{"compound": "RuFeNiAl", "space_group": "F-43m", "system": "point defect Ir_Ru, substituted fraction x = 1/8", "method": "PBE", "net spin magnetisation per cell [Bohr magnetons]": 32.48, "largest atomic spin magnetic moment [Bohr magnetons]": 2.983}
{"compound": "InSi2TaO8", "space_group": "I-4m2", "system": "point defect V_Si^0 (site 2 of 2), cell size N_atoms = 36", "method": "PBE", "net spin magnetisation per cell [Bohr magnetons]": 4.001, "largest atomic spin magnetic moment [Bohr magnetons]": 0.630}
{"compound": "Ga3PAsSb", "space_group": "P3m1", "system": "Si substituting for Ga (next to 1 As and 3 P), 1 in 12", "method": "LDA", "remark": "doubtful", "net spin magnetisation per cell [Bohr magnetons]": 0.000, "largest atomic spin magnetic moment [Bohr magnetons]": 0.000}
{"compound": "CuAu-ordered GaAlN2", "system": "point defect V_Ga^0, cell size N_atoms = 32", "method": "PBE", "net spin magnetisation per cell [Bohr magnetons]": 3.001, "largest atomic spin magnetic moment [Bohr magnetons]": 0.423}
{"compound": "Mo2SeTe3", "space_group": "P3m1", "system": "Bi substituting for Te (site 2 of 3), 16.7% Bi", "method": "LDA", "remark": "doubtful", "net spin magnetisation per cell [Bohr magnetons]": 0.120, "largest atomic spin magnetic moment [Bohr magnetons]": 0.093}
{"compound": "cubic perovskite BaSnO3", "system": "point defect V_Sn^0, cell size N_atoms = 40", "method": "RPBE", "remark": "doubtful: the moment doesn't fit the electron count, so bands are partly filled on this k-mesh", "net spin magnetisation per cell [Bohr magnetons]": 3.333, "largest atomic spin magnetic moment [Bohr magnetons]": 0.297}
{"compound": "InGaAsSb", "space_group": "R3m", "system": "neutral In vacancy, 28-atom cell", "method": "HSEsol", "net spin magnetisation per cell [Bohr magnetons]": 2.995, "largest atomic spin magnetic moment [Bohr magnetons]": 0.212}
{"compound": "Pb2F2ClBr", "space_group": "P4mm", "system": "O substituting for Cl, 1 in 4", "method": "PBE", "net spin magnetisation per cell [Bohr magnetons]": 1, "largest atomic spin magnetic moment [Bohr magnetons]": 0.372}
{"compound": "Mg3Al2O6", "space_group": "R3m", "system": "Sb substituting for Mg (site 2 of 3), 1 in 12", "method": "PBE", "net spin magnetisation per cell [Bohr magnetons]": 1, "largest atomic spin magnetic moment [Bohr magnetons]": 0.404}
{"compound": "Mg3Zn2O5", "space_group": "C2/m", "system": "neutral Mg vacancy (site 2 of 2), 30-atom cell", "method": "rSCAN", "remark": "doubtful", "net spin magnetisation per cell [Bohr magnetons]": 2}
{"compound": "InGa2AlO6", "space_group": "R3", "system": "Pb substituting for In, 1 in 4", "method": "PBEsol", "net spin magnetisation per cell [Bohr magnetons]": 0.924, "largest atomic spin magnetic moment [Bohr magnetons]": 0.230}
{"compound": "HfZrGe2O8", "space_group": "I-4", "system": "point defect V_Ge^0 (site 1 of 2), cell size N_atoms = 24", "method": "vdW-DF-C09", "net spin magnetisation per cell [Bohr magnetons]": 4, "largest atomic spin magnetic moment [Bohr magnetons]": 0.708}